Calculated properties

Mg2Cd2ZnHgTe6 in #1, C2 chemical order, 75% hetero-pairs | PBE+D3 (remark: doubtful: it includes the strain energy of another functional's geometry) | energy difference ΔE with respect to the C2 arrangement having 50% dissimilar-atom pairs 0.764 meV per atom